Simulation summary

When a neutral vacant Rb site in ordered Cs0.5Rb0.5 in P4/mmm (32-atom cell) is calculated with PBE, the mean outward shift of the defect site's first shell of neighbours is -0.026 Å and the largest shift of a host atom is 0.172 Å.
When a neutral vacant S site in B1 SSc (32-atom cell) is calculated with PBE, the mean outward shift of the defect site's first shell of neighbours is 0.058 Å and the largest shift of a host atom is 0.058 Å.